We ran DFT (r2SCAN) on the (101̄0) facet of sodium lutetium chloride Na₃LuCl₆ (space group R3̄) (t_film = 8.1 Å) and found that its VBM depth below vacuum is 7.25 eV. When the scandium gallium nitride ScGaN₂ (space group C2/m) is calculated with hybrid DFT (HSE06), the computed band gap is 2.37 eV.